compound & space group & case & method & remark & surface energy [J/m²] \\
\hline
Mg2La3In (1 1 0) & P4/mmm & thickness t = 5.5 Å & HISS & doubtful: it includes the strain energy of another functional's geometry & 0.86 \\